{"formula": "trigonal In2AlAs2Sb", "sg": "#156", "case": "Te_Sb, biaxially strained by -1.6% in the ordered crystal's own (0001) plane, 1 out of 4", "xc": "DFT-PBE", "remark": "doubtful: it includes the strain energy of another functional's geometry", "substitution energy [eV]": -0.07}
{"formula": "monoclinic Hf2ZrTiSi8", "sg": "#6", "case": "Ga_Si (site 6 of 8), substitution level 1/16", "xc": "DFT (LDA)", "substitution energy [eV]": 0.08}
{"formula": "tetragonal BaSrTi2O6", "sg": "#99", "case": "vanadium replacing Ti (6-fold site), substitution level 1/6", "xc": "DFT-PBE", "substitution energy [eV]": 2.42}
{"formula": "tetragonal GaP", "sg": "#119", "case": "Al_Ga, +2.4% biaxial strain in the (001) plane, 1/16 doping", "xc": "DFT-PBEsol", "substitution energy [eV]": -0.32}
{"formula": "cubic ZrNi4Zn", "sg": "#216", "case": "Hf_Zr, substitution level 1/4", "xc": "DFT-PBE", "remark": "doubtful: it includes the strain energy of another functional's geometry", "substitution energy [eV]": 0.02}
{"formula": "PbSn2SSe2", "sg": "P3m1", "case": "Bi substituting for Pb, 1 in 4", "xc": "AM05", "remark": "doubtful: it includes the strain energy of another functional's geometry", "substitution energy [eV]": 0.90}
{"formula": "Na2SiO3", "sg": "Cmc21", "case": "P substituting for O (4-fold site), 1 in 18", "xc": "SevenNet-0 (machine-learned potential)", "substitution energy [eV]": 6.28}
{"formula": "trigonal In5AlAs6", "sg": "#156", "case": "Cd_In (site 1 of 5), substitution level 1/15", "xc": "MACE-MPA-0 (machine-learned potential)", "substitution energy [eV]": 0.21}
{"formula": "monoclinic ordered Si0.5Sn0.5", "sg": "#8", "case": "B_Si (site 5 of 5), substitution level 1/15", "xc": "PET-OMAD-S (machine-learned potential)", "substitution energy [eV]": 0.87}
{"formula": "Tl2BiSbTe4", "sg": "P-1", "case": "Cd substituting for Tl, 1 in 8", "xc": "PW91", "remark": "doubtful: it includes the strain energy of another functional's geometry", "substitution energy [eV]": 0.83}
{"formula": "Sc4InN5", "sg": "C2/m", "case": "O substituting for N (next to 6 Sc), 1 in 15", "xc": "DFT-r2SCAN", "substitution energy [eV]": -2.62}
{"formula": "orthorhombic PdNiGeSi", "sg": "#26", "case": "Pt_Ni, substitution level 1/8", "xc": "DFT-PBEsol", "substitution energy [eV]": -0.22}
{"formula": "tetragonal YCo2B2", "sg": "#139", "case": "Fe_Co, substitution level 1/10", "xc": "DFT-PBE", "remark": "doubtful: it includes the strain energy of another functional's geometry", "substitution energy [eV]": 0.28}
{"formula": "trigonal Ga2AlAsSb2", "sg": "#156", "case": "Ge_Sb (next to 3 Al and 1 Ga), substitution level 1/8", "xc": "PET-OMAD-S (machine-learned potential)", "substitution energy [eV]": 0.58}
{"formula": "rhombohedral ordered CsCl0.5Br0.5", "sg": "#166", "case": "S_Br, substitution level 1/7", "xc": "MACE-MPA-0 (machine-learned potential)", "substitution energy [eV]": 2.45}
{"formula": "trigonal Ta2NbN3", "sg": "#143", "case": "W_Nb (3-fold site), substitution level 1/6", "xc": "DFT-PBEsol", "substitution energy [eV]": 1.78}